Simulation summary

DFT-PBEsol predicts that Hf₀.₅Zr₀.₅O₂ + 6.25 at.% Pb (cation basis), orthorhombic Pbca, antipolar, with 3.12% of O sites empty to balance the dopant charge (zero stress, one Hf₁₅Zr₁₅Pb₂O₆₂ special quasirandom structure (SQS)) (remark: not checked against measurements) has an energy above the polar orthorhombic phase (Pca2_1) of -14.8 meV per formula unit.
DFT-PBEsol gives (La,Sc):Hf₀.₅Zr₀.₅O₂, tetragonal P42/nmc, 3.12% La plus 3.12% Sc cation-site substitution with compensating vacancies on 1.56% of O sites (zero stress, one Hf₁₅Zr₁₅LaScO₆₃ special quasirandom structure (SQS)) (remark: the same calculation in r2SCAN+rVV10 missed its lab check; the tetragonal cell is distorted, and is tetragonal only on average) an energy above the polar orthorhombic phase (Pca2_1) of 20.8 meV per formula unit.
DFT-PBEsol gives HfO₂ + 9.38 at.% Ba (cation basis), orthorhombic Pbca, antipolar, with 4.69% of O sites empty to balance the dopant charge (zero stress, one Hf₂₉Ba₃O₆₁ special quasirandom structure (SQS)) (remark: not checked against measurements; a more distorted form of the stress-free polar phase is lower) an energy above the polar orthorhombic phase (Pca2_1) of -37.7 meV per formula unit.
r2SCAN+rVV10 gives HfO₂ in the tetragonal P42/nmc structure with Sc replacing 12.5% of the cations, charge-balanced by vacancies on 3.12% of the O sites (zero stress, one Hf₂₈Sc₄O₆₂ special quasirandom structure (SQS)) (remark: this method missed its lab check; the tetragonal cell is distorted, and is tetragonal only on average) an energy above the polar orthorhombic phase (Pca2_1) of 12.3 meV per formula unit.
DFT (r2SCAN) gives titanium-doped ZrO₂, monoclinic P21/c polymorph, 25% cation-site doping (zero stress, one Zr₂₄Ti₈O₆₄ special quasirandom structure (SQS)) (remark: not checked against measurements) an energy above the polar orthorhombic phase (Pca2_1) of -55.1 meV per formula unit.
r2SCAN+rVV10 gives antipolar orthorhombic (Pbca) ZrO2 with Cd on 9.38% of the cation sites and compensating vacancies on 4.69% of the O sites (stress-free, one quasi-random Zr29Cd3O61 cell) (remark: not checked against measurements; the polar phase is strongly distorted) an energy above the polar orthorhombic phase (Pca2_1) of -26.2 meV per formula unit.
HSE06 on r2SCAN+rVV10 geometries gives tetragonal ZrO₂ (P42/nmc) with Ge on 6.25% of cation sites in a layer-by-layer filling of adjacent cation planes normal to the polar phase's c axis (Zr₃₀Ge₂O₆₄ supercell, cell shape and volume relaxed to zero stress) (remark: the same calculation in r2SCAN+rVV10 missed its lab check) an energy above the polar orthorhombic phase (Pca2_1) of -19.3 meV per formula unit.
DFT-PBEsol gives titanium-doped HfO₂, monoclinic P21/c polymorph, 18.8% cation-site doping (zero stress, one Hf₂₆Ti₆O₆₄ special quasirandom structure (SQS)) (remark: not checked against measurements) an energy above the polar orthorhombic phase (Pca2_1) of -75.7 meV per formula unit.
r2SCAN+rVV10 predicts that Ce-doped tetragonal HfO₂ (P42/nmc) with 6.25% of the cation sites substituted (zero stress, one Hf₃₀Ce₂O₆₄ special quasirandom structure (SQS)) (remark: this method missed its lab check) has an energy above the polar orthorhombic phase (Pca2_1) of 67.2 meV per formula unit.
DFT-PBEsol gives antipolar Pbca Hf₀.₅Zr₀.₅O₂ co-doped with 3.12% Al on the cation sublattice and 1.56% F on the anion sublattice (zero stress, one Zr₁₆Hf₁₅AlO₆₃F special quasirandom structure (SQS)) (remark: not checked against measurements) an energy above the polar orthorhombic phase (Pca2_1) of -4.3 meV per formula unit.
DFT-PBEsol gives t-phase (P42/nmc) Hf₀.₂₅Zr₀.₇₅O₂ with an uncompensated O-vacancy concentration of 3.12% of O sites (zero stress, one Zr₂₄Hf₈O₆₂ special quasirandom structure (SQS)) (remark: the same calculation in r2SCAN+rVV10 missed its lab check) an energy above the polar orthorhombic phase (Pca2_1) of 31.7 meV per formula unit.
DFT (r2SCAN) predicts that tetragonal (P42/nmc) HfO2 with Zr on 75% of the cation sites, with the dopants filling adjacent cation planes in turn, normal to the polar phase's b axis (stress-free, Zr24Hf8O64 cell) (remark: the same calculation in r2SCAN+rVV10 missed its lab check) has an energy above the polar orthorhombic phase (Pca2_1) of 43.4 meV per formula unit.